First-principles data

Task: estimate the r2SCAN result for Dy2IrGa3 [P63/mmc].
Answer: shear elastic modulus 75 GPa and E 186 GPa